crystal; case; theory; remark; reaction energy of the conversion [eV]
unpassivated NiO(100) surface; reaction Ni* + TiF4(g) → [1 Ti in Ni's place, with 2 F adsorbed]* + NiF2(g) at a top Ni atom (originally bonded to 5 O), 1.38 nm² slab cell; r2SCAN+rVV10; not checked against measurements; 1.85
bare bixbyite Y2O3(111) surface; reaction Y* + TaCl5(g) → [1 Ta in Y's place, with 2 Cl adsorbed]* + YCl3(g) at a top Y atom (originally bonded to 5 O), 1.94 nm² slab cell; r2SCAN+rVV10; not checked against measurements; -4.94
(110) face of rutile TiO2 without adsorbates; reaction Ti* + 2 Al(CH3)3(g) → [2 Al in Ti's place, with 2 CH3 adsorbed]* + Ti(CH3)4(g) at a top Ti atom (originally bonded to 5 O), 1.15 nm² slab cell; HSE06-D3(BJ)//r2SCAN+rVV10; "not checked against measurements; a state may be metastable; sensitive to the slab's thickness; the new atom lies far from the old one's site"; -1.90
bare bixbyite In2O3(111); reaction In* + TaF5(g) → [1 Ta in In's place, with 2 F adsorbed]* + InF3(g) at a top In atom (originally bonded to 5 O), 1.78 nm² cell; RPBE//r2SCAN+rVV10; not checked against measurements; 0.58
clean α-Al2O3(0001) surface; reaction Al* + SiCl4(g) → [1 Si in Al's place, with 1 Cl adsorbed]* + AlCl3(g) at a top Al atom (originally bonded to 3 O), 1.37 nm² slab cell; HSE06-D3(BJ)//r2SCAN+rVV10; not checked against measurements; -1.77
bare monoclinic HfO2(-111); reaction Hf* + 2 Al(CH3)3(g) → [2 Al in Hf's place, with 2 CH3 adsorbed]* + Hf(CH3)4(g) at a top Hf atom (originally bonded to 6 O), 1.31 nm² cell; r2SCAN+rVV10; "not checked against measurements; a state may be metastable"; -0.45
unpassivated MgO(100) surface; reaction Mg* + BF3(g) → [1 B in Mg's place, with 1 F adsorbed]* + MgF2(g) at a top Mg atom (originally bonded to 5 O), 1.41 nm² slab cell; ωB97M-V//r2SCAN+rVV10; not checked against measurements; 3.07
β-Ga2O3 (010), clean surface; reaction Ga* + WCl6(g) → [1 W in Ga's place, with 3 Cl adsorbed]* + GaCl3(g) at a top Ga atom (originally bonded to 3 O), 1.37 nm² slab cell; RPBE//r2SCAN+rVV10; "not checked against measurements; the surface is metastable, as it has a lower form"; -5.80
unpassivated CaO(100) surface; reaction Ca* + AlCl3(g) → [1 Al in Ca's place, with 1 Cl adsorbed]* + CaCl2(g) at a top Ca atom (originally bonded to 5 O), 1.37 nm² slab cell; r2SCAN+rVV10; not checked against measurements; -1.05
unpassivated CuO(111) surface; reaction Cu* + BCl3(g) → [1 B in Cu's place, with 1 Cl adsorbed]* + CuCl2(g) at a top Cu atom (originally bonded to 3 O), 1.39 nm² slab cell; RPBE//r2SCAN+rVV10; "not checked against measurements; its electronic state is in doubt; r2SCAN+rVV10 distorts this crystal's cell"; -1.31
clean (0001) face of hexagonal-phase La2O3; reaction La* + SnCl4(g) → [1 Sn in La's place, with 1 Cl adsorbed]* + LaCl3(g) at a top La atom (originally bonded to 6 O), 1.20 nm² slab cell; HSE06-D3(BJ)//r2SCAN+rVV10; not checked against measurements; 0.61
bare wurtzite ZnO(10-10); reaction Zn* + In(CH3)3(g) → [1 In in Zn's place, with 1 CH3 adsorbed]* + Zn(CH3)2(g) at a top Zn atom (originally bonded to 3 O), 1.34 nm² cell; HSE06-D3(BJ)//r2SCAN+rVV10; not checked against measurements; -0.91
unpassivated Cu2O(111) surface; reaction Cu* + NbF5(g) → [1 Nb in Cu's place, with 4 F adsorbed]* + CuF(g) at a top Cu atom (originally bonded to 1 O), 1.24 nm² slab cell; HSE06-D3(BJ)//r2SCAN+rVV10; "not checked against measurements; another spin state is close in energy; its electronic state is in doubt; the new atom lies far from the old one's site"; 1.82
(110) face of rutile SnO2 without adsorbates; reaction Sn* + 2 Ga(CH3)3(g) → [2 Ga in Sn's place, with 2 CH3 adsorbed]* + Sn(CH3)4(g) at a top Sn atom (originally bonded to 5 O), 1.29 nm² slab cell; r2SCAN+rVV10; "not checked against measurements; a state may be metastable; sensitive to the slab's thickness"; -4.00
bare m-ZrO2(-111) surface; reaction Zr* + TaCl5(g) → [1 Ta in Zr's place, with 1 Cl adsorbed]* + ZrCl4(g) at a top Zr atom (originally bonded to 6 O), 1.33 nm² slab cell; ωB97M-V//r2SCAN+rVV10; not checked against measurements; -1.44